First-principles data

## MoGeSi (Pnma), neutral H interstitial, 24-atom cell, from the pure elements
SevenNet-0 (machine-learned potential) results
remark: doubtful: it relaxed to a cell whose proportions differ from the given one's by over 8%
ΔE_f: 0.31 eV

## (111) L12 Pt3Pd surface, 11.4 Å film
PBE results
surface formation energy: 1.47 J/m²

## tantalum carbide (I4/mmm), neutral interstitial O atom, under -1.6% of biaxial strain in the (001) plane, 32-atom cell
PBE results
density of states within about 0.4 eV of the Fermi energy: 0.294 states/eV per atom

## (110) HP3-silicon disulfide surface, 13.4 Å film
PBE+D3 results
remark: doubtful: it includes the strain energy of another functional's geometry
surface formation energy: 0.70 J/m²

## (010) FeB-type NiY surface, 4.1 Å film
SevenNet-0 (machine-learned potential) results
surface formation energy: 0.97 J/m²

## Nb3W (Pmmm), under -0.8% of biaxial strain in the (100) plane ({110} on the underlying cubic axes)
PBEsol results
cell parameter a: 3.211 Å
length of lattice vector b: 4.538 Å
lattice parameter c: 4.626 Å

## LiGaCl4 (C2/m), sheet, 3 layers
HSE06@PBE results
calculated minimum vertical band gap: 4.616 eV

## La5Sb3 (P63/mcm), neutral Sb-site vacancy, 32-atom cell, Sb-rich
r2SCAN results
ΔE_f: 4.37 eV

## AlNbTa2CN3 (Pmm2)
r2SCAN results
remark: doubtful: the cell and its end members may not have kept one structure
ΔE_mix vs. Pmm2 Nb3AlCN3 and Pmm2 Ta3AlCN3: -20.72 meV/atom

## AlSc3N4 (Pm-3m)
revPBE results
calculated bandgap energy: 0.42 eV

## NiCoRu2 (Pmmm)
PBEsol results
cell parameter a: 2.569 Å
length of lattice vector b: 3.605 Å
lattice parameter c: 5.128 Å

## GaZn5 (P-6m2), Al substitutional on Zn (site 2 of 3), 20% Al
PBEsol results
cell parameter a: 2.768 Å
lattice parameter c: 13.74 Å
avg. dopant–NN distance (12 neighbors): 2.788 Å
per-atom volume change ΔV/V_0: 3.299 %